[optB88-vdW//rev-vdW-DF2] the reaction SiH2Cl2* → SiHCl2* + H* on Si-terminated NiSi2(111) precovered with 1.7 PF3 per nm², 1.15 nm² cell (remark: not checked against measurements; an adsorbed state may be short-lived): energy of reaction with all species adsorbed separately = -0.87 eV